Computed values

When Ca1 Hg1 Si2 Zn1 [I$\bar{4}$m2, no. 119] is calculated with HSE, the density of states N(E) averaged over approximately E$_{F}$ ± 0.2 eV is 0.163 states/eV per atom.